Simulation summary

Crystal	Space group	Case	Functional	Substitution energy [eV]
ordered GaAs₀.₈Sb₀.₂	No. 8	substitutional aluminum on the gallium site (AlGa) (site 2 of 5), 1 of 15 replaced	PET-MAD-S 1.6+D3(BJ) (machine-learned potential)	-0.3